Simulation summary

compound & space group & functional & remark & formation energy [eV/atom] \\
\hline
ZnAl$_{2}$HfN$_{4}$ & Pm & LDA & doubtful: it includes the strain energy of another functional's geometry & -1.4 \\